Crystal	Symmetry	Case	Theory	Remark	Result
Ca3LaFe4C4	I4mm, #107	under biaxial strain of -0.5% in the (100) plane	r2SCAN meta-GGA	without LO-TO splitting	top zone-centre optical mode 636 1/cm
ScGa4N5	I-4m2	-	MACE-MPA-0 (machine-learned potential)	-	wavenumber of the lowest-lying optical phonon at the Brillouin zone centre (negative if imaginary) 99.66 1/cm